Calculated properties

At the r²SCAN, for the best-conducting or the mean polarisation level, rhombohedral ScCa₄N₃ (R3̄m) shows a photon energy at which transitions between bands give an ε2 of 1 for the best-conducting or the mean polarisation of 2.03 eV and an energy of the lowest plasmon for the best-conducting or the mean polarisation of 1.31 eV.
At the r²SCAN+rVV10 level, tetragonal Sc₃CaGe₄Te₄ (P4mm) shows a formation energy of -0.83 eV per atom.
According to r2SCAN meta-GGA, cubic Al₇ZnIr₈ (Pm3̄m) has a formation energy of -0.97 eV per atom.
At the HSE06 hybrid DFT level, rhombohedral Ga₃CaN₃ (R3m) shows a complexity factor of the holes in HSE06 of 3.1, a hole mass in HSE06, in the lightest direction of 0.19 mₑ, a hole mass in HSE06, in the heaviest direction of 2.66 mₑ, a least vertical distance from the holes' band to the next, near its edge, in HSE06 of 0.79 eV, an assured complexity factor of the holes in HSE06 of 3.1 and an assured density-of-states mass of the holes in HSE06 of 1.06 mₑ.
According to r2SCAN meta-GGA, KTe2 (Immm) has a contrast of the reflectance between polarisations at 633 nm of 85 points.
According to r2SCAN meta-GGA, FeRuP8 (C2) has a formation energy of -0.40 eV per atom.
According to r2SCAN meta-GGA, rhombohedral Nb₃Ti₄C₂N₅ (R3̄m) has a shear modulus of 193 GPa and a Young's modulus of 478 GPa.
At the HSE06 hybrid DFT level, rhombohedral Sr₃InB₃O₉ (R3̄) (carriers: electrons) shows an electron mass in HSE06, in the lightest direction of 0.54 mₑ, an electron mass in HSE06, in the heaviest direction of 0.63 mₑ, a density-of-states mass of the electrons in HSE06 of 0.58 mₑ, an assured density-of-states mass of the electrons in HSE06 of 0.58 mₑ, a complexity factor of the electrons in HSE06 of 1 and an assured complexity factor of the electrons in HSE06 of 1.